At the r2SCAN+rVV10 level, the reaction Si-H* + AlEt3 → Si-AlEt2* + C2H6 (ligand exchange on a hydrogen-ended surface) on Si(100)-2×1 with both atoms of every dimer capped by a single H (1.18 nm² cell) shows a transition-state interatomic distance of the H–C bond made in the reaction of 1.57 angstrom, a transition-state interatomic distance of the Al–Si bond made in the reaction of 2.69 angstrom, a TS bond length of the Si–H bond that is cleaved of 1.83 angstrom, a TS bond length of the Al–C bond that is cleaved of 2.13 angstrom and a lower bound on the magnitude of the imaginary frequency at the transition state of 1057 cm-1. According to optB88-vdW//rev-vdW-DF2, the reaction Ru(acac)2(CO)2* → Ru(CH3C(O)CHC(CH2)O)(acac)(CO)2* + H* on Ru(0001) precovered with 13.2 Al per nm² (1.59 nm² cell, acac: acetylacetonate) (remark: the same calculation in rev-vdW-DF2 missed its lab check on clean surfaces' barriers; the surface itself rearranges; the search may have missed a lower arrangement of the layer) has an apparent activation barrier, referenced to the gas-phase reactant of -2.23 eV.